DFT-r2SCAN gives V_O with added N near the a-HfO$_{2}$/a-InGaZn$_{4}$O$_{7}$ interface (in the amorphous InGaZn$_{4}$O$_{7}$, 2.7 Å away from interface 1) (remark: one site in one model; the glass itself may hold the carrier; the passivant doesn't stay bonded at the defect; the defect moves or rebonds away from this site; includes a wider rearrangement of the stack; an unsure charge correction; its depth differs with its charge; the same calculation in HSE06 missed its lab check) a defect level (+5/+4) above E$_{V}$ of a-InGaZn$_{4}$O$_{7}$ of 0.86 eV.

HISS predicts that substitutional carbon (C_O) near the interface in an amorphous Al$_{2}$O$_{3}$-on-InGaZn$_{4}$O$_{7}$ stack, both layers amorphous (in the amorphous Al$_{2}$O$_{3}$, 0.3 Å away from interface 1) (remark: one site in one model; one charge is only metastable; includes a wider rearrangement of the stack; the same calculation in HSE06 missed its lab check) has a defect level (+2/+1) above E$_{V}$ of a-InGaZn$_{4}$O$_{7}$ of 3.59 eV.